With r2SCAN, we obtain for a Ga atom (bonded to 4 O; 2.70 Å from the defect) at interstitial H (charge +1; as a hydroxyl; nearest metals In at 2.6 Å, Zn at 2.6 Å, Ga at 2.7 Å, In at 2.8 Å and Zn at 2.8 Å) in InGaZnO4 (amorphous, low density, 5.24 g/cm³) (remark: such values missed their lab check; a learned potential made the glass; the sign means little, as η is near 1) a NQCC C_Q for Ga-71 of 15.6 MHz and an electric field gradient asymmetry parameter of 0.98.